Al2 Pt1 Ti1 (space group #26) was studied in EAM (force field), where its bulk modulus B equals 126 GPa.
cubic perovskite SrTaO<sub>3</sub> was studied in MACE-MPA-0 (machine-learned potential), where its bulk modulus B equals 183 GPa.
ordered Ta<sub>0.5</sub>Nb<sub>0.5</sub>C (space group #187) was studied in PET-MAD-S 1.6 (machine-learned potential), where its bulk modulus B equals 227 GPa.
CuCo7 (space group P4/mmm) was studied in SevenNet-l3i5 (machine-learned potential), where its bulk modulus B equals 156 GPa.
Within PET-OMat-S (machine-learned potential), Cd1 Er1 Hg1 Y1 (space group #216) is found to have a bulk modulus B of 59 GPa.
Within MACE-MPA-0 (machine-learned potential), ordered Si<sub>0.5</sub>Ge<sub>0.5</sub>O<sub>2</sub> (space group #65) is found to have a bulk modulus B of 246 GPa.
Li3 Se2 Ta1 Te2 (space group #9) was studied in MACE-MPA-0 (machine-learned potential), where its bulk modulus B equals 13 GPa.
Ge1 O4 Ti1 (space group #65) was studied in PET-MAD-S 1.6 (machine-learned potential), where its bulk modulus B equals 227 GPa.